DFT results

crystal; symmetry; method; ΔH_f [eV per atom]; experiment
Mg2Pb2SSe3; P3m1; GGA-PBEsol; -0.76; -
magnesium titanate (MgTiO3); P4mm, #99; SevenNet-l3i5+D3(BJ) (machine-learned potential); -2.77; MgTiO3 (geikielite, R-3): formation enthalpy = -1572.6 kJ/mol (298.15 K)